Calculated properties

Fr2CdBr2Cl2 (I4/mmm) / r²SCAN+rVV10 / in-plane (ab) electron effective mass: 0.43 mₑ / electron effective mass along the c axis: 0.53 mₑ